First-principles data

r²SCAN molecular dynamics run on H-covered Si(110) (one H on each first-layer Si) after incorporating 3.2 HCl units per nm² of surface, recoil ejection of SiHCl2 from the surface, T = 0 K, supercell area 1.25 nm², one trajectory following a 5.125 eV outward normal recoil of the whole SiHCl₂ species, with its Si atom 1.43 Å deeper than the topmost atom and 1 Si–Si bond to the surface finished: force pulling the SiHCl2 back (at 18.39 fs) = 1.97 eV/Å, force pulling the SiHCl2 back (at 35.99 fs) = 2.08 eV/Å, force pulling the SiHCl2 back (at 55.79 fs) = 1.92 eV/Å, force pulling the SiHCl2 back (at 82.19 fs) = 1.76 eV/Å, force pulling the SiHCl2 back (at 117.39 fs) = 1.71 eV/Å